First-principles data

| Formula | Space group | System | Functional | Remark | Result |
|---|---|---|---|---|---|
| CuCo3Ti4 | Pmmm | - | r2SCAN | doubtful | frequency of the lowest Γ-point optical mode (negative values denote imaginary frequencies) 61.65 1/cm |
| SnCdO3 | P2_1/m | -2.25% [010] uniaxial strain | r2SCAN+D3(BJ) | - | frequency of the lowest Γ-point optical mode (negative values denote imaginary frequencies) 55.83 1/cm; average ε_∞ 3.961; orientationally averaged refractive index in the long-wavelength limit 1.990 |
| ordered Zr3Mo0.5W1.5 | Amm2 | - | PET-MAD-S 1.6 (machine-learned potential) | - | frequency of the lowest Γ-point optical mode (negative values denote imaginary frequencies) -25.47 1/cm |
| YSbO4 | I4_1/a | - | MACE-MPA-0 (machine-learned potential) | - | frequency of the lowest Γ-point optical mode (negative values denote imaginary frequencies) 83.11 1/cm |